DFT results

The gallium–sulfur complex (Ga<sub>As</sub>–S<sub>As</sub>) in zinc blende gallium monoarsenide (charge +1, spin 1, about Cs symmetry, nucleus: Ga with 3 As at 2.43 to 2.47 Å and 1 Ga at 2.52 Å, 2.52 Å from the atom with the most spin, mean of 2 alike) was studied in DD-PBE0 on HSE06 geometries (remark: the ground state is unsure; the isotropic part lacks core polarization), where its isotropic ⁶⁹Ga hyperfine coupling a equals 124 MHz and its axial ⁶⁹Ga hyperfine coupling b (A∥ = a + 2b) equals 26.1 MHz.
Within HSE06, Fe on Ga's site next to interstitial N in wurtzite GaN in P63mc (charge -1, spin 3/2, about Cs symmetry, nucleus: Ga with 4 N at 1.92 to 1.96 Å, 3.06 Å from the atom with the most spin, mean of 2 alike) (remark: the isotropic part lacks core polarization) is found to have an isotropic ⁶⁹Ga hyperfine coupling a of 7.77 MHz and an axial ⁶⁹Ga hyperfine coupling b (A∥ = a + 2b) of 0.87 MHz.
Within PBEsol on HSE06 geometries, sulfur at the oxygen position (S<sub>O</sub>) in β-gallium sesquioxide in C2/m (charge +3, spin 1/2, on the O site with 3 Ga at a mean 1.91 Å, about C1 symmetry, nucleus: Ga with 5 O at 1.88 to 2.03 Å, 2.92 Å from the atom with the most spin) (remark: this charge is never the stable one; the isotropic part lacks core polarization) is found to have an isotropic ⁶⁹Ga hyperfine coupling a of -12.5 MHz and an axial ⁶⁹Ga hyperfine coupling b (A∥ = a + 2b) of 1.19 MHz.
Within PBEsol on HSE06 geometries, a gallium-on-phosphorus antisite (Ga<sub>P</sub>) in 3C-gallium monophosphide (charge 0, spin 1, about C3v symmetry, nucleus: Ga with 3 P at 2.33 to 2.36 Å and 1 Ga at 2.50 Å, 2.5 Å from the atom with the most spin, mean of 3 alike) (remark: the ground state is unsure; the isotropic part lacks core polarization) is found to have an isotropic ⁶⁹Ga hyperfine coupling a of 158 MHz and an axial ⁶⁹Ga hyperfine coupling b (A∥ = a + 2b) of 26.5 MHz.